* Al2SeO6 (#162): DFT-r2SCAN shear modulus 191 GPa, modulus of elasticity in tension 457 GPa
* TiTaIrPtGe2 (#25): DFT-r2SCAN Debye velocity vD 2.80 km/s, longitudinal sound velocity along the fastest direction 5.17 km/s, minimum acoustic velocity v_min over all propagation directions 2.09 km/s, polycrystalline acoustic impedance 58.6 MRayl, Cahill minimum thermal conductivity κ_min at 300 K 0.75 W/(m K)
* Re3B (#62): DFT-r2SCAN mass density 19.07 g/cc, cohesion energy 7.41 eV per atom, DOS at the Fermi level 0.561 per eV per atom [experimental value: Re3B (Cmcm): density 19.4 g/cm³]
* Co7As (#187), double counting: fixed, bands: r2scan, kelvin: 600: r2SCAN+DMFT at 600 K with a fixed double counting resistivity change with the assumed scattering rate scaled by 0.1 38 %, paramagnetic PF (DMFT, 600 K) 0.0 μW/(cm K²), electronic contribution to the thermal conductivity of the paramagnetic phase at 600 K (DMFT) 21.9 W/(m K)
* Pt3In2Se2 (#166): DFT-r2SCAN heat of formation -0.42 eV per atom
* Zn2Ru5Te12 (#31), gap: HSE06, wavelength: 365, period: 100, width: 30, height: 150: r2SCAN+rVV10 with the gap of HSE06, with independent particles optical constant n of the film at a wavelength of 365 nm 4.13, imaginary refractive index k of the film at 365 nm 2.34
* Ga2Ge2SeS (#160): r2SCAN+D4 magnetic moment per atom 0.00 μB/atom
* alpha-GeSe, temperature: 600, bands: hse06, carriers: electrons, doping: 19: perturbation theory (r2SCAN) electronic relative permittivity εel provided to AMSET 12.7